First-principles data

* UCu4Si2 (Pnnm): r2SCAN (remark: 36% if the elements aren't told apart) share of the equilibrium shape on its main form of face 23 %
* K4TeO5 (I4): r2SCAN net magnetic moment 0.00 μB/atom
* MnSc16Ge15O56 (R-3m): r2SCAN (remark: the magnetic order is undecided) largest atomic moment 2.53 μB, magnetisation 0.04 T
* AcAu2Cd4(201) (P42/mnm): r2SCAN surface energy 0.81 J/m2